compound  symmetry  case  lab value  functional  remark  static εr
InAlO3  No. 194  uniaxially strained by -0.5% along [0001]  -  GGA-PBEsol  -  10.3
Al2PAs  No. 8  -  -  GGA-PBE  -  11.0
Al4PAs2Sb  No. 25  uniaxially strained by +2.4% along [100]  -  GGA-PBEsol  doubtful  12.2
tetragonal perovskite PbTiO3  -  -  static permittivity = 200 (perovskite, approximate value)  GGA-PBE  -  32.9
RbNaHI  No. 99  -  -  GGA-PBE  -  8.3
rhombohedral BaTiO3  -  under an applied pressure of 5 GPa  BaTiO3 (trigonal, R3m) at ambient pressure: static permittivity = 500 (173 to 203 K, approximate, below 1e8 Hz)  GGA-PBE  -  50.4
Li2Be2CS  No. 99  -  -  GGA-PBE  -  21.4
Sr3O2Se  P-3m1  on the lattice of Sr3O2S  -  GGA-PBEsol  -  17.3
SOD-MgO  -  -  MgO (phase not stated): static permittivity = 9.65 (298 K, 10 kHz to 1 MHz)  GGA-PBE  -  4.6
K4SnS4  No. 215  -  -  GGA-PBEsol  -  9.1
ZnGaPS  No. 160  -1% equibiaxial strain in (0001)  -  GGA-PBEsol  -  10.8
AlInN2  No. 8  -0.75% equibiaxial strain in (001)  -  r²SCAN  -  10.1